HSE predicts that ordinary Si–O bond in the vicinity of the interface of amorphous La2O3 on amorphous SiO2 (2.7 Å into the amorphous SiO2 from interface 1, total charge 0, reaction: Si-O + a free H atom → Si• + H-O) (remark: one path at one site in one model; an end point may not be fully relaxed; may include a change elsewhere in the stack; not checked against measurements) has an energy of the initial state relative to the neutral site alone and a free H atom of 0.29 eV.
HISS predicts that near-interface V_O, monoclinic HfO2(001) on amorphous SiO2 (2.2 Å into the amorphous SiO2 from interface 1, total charge 0, reaction: among the atoms of Si-Si + a free H atom, a step that breaks Si-Si and Si-O and forms Si-H) (remark: one path at one site in one model; not checked against measurements) has an energy of the initial state relative to the neutral site alone and a free H atom of 0.01 eV and an energy of the final state relative to the neutral site alone and a free H atom of -1.25 eV.